DFT results

| Compound | Symmetry | Case | Theory | Ordering energy by a learned potential, in cells that it relaxed and DFT didn't [meV per atom] |
|---|---|---|---|---|
| ScZr4Os5 | R-3m | pair: Sc Zr | a learned potential, in random cells that it relaxed and DFT didn't | 2 |
| Ir4Si3As | Cmc21 | pair: As Si | a learned potential, in random cells that it relaxed and DFT didn't | 7 |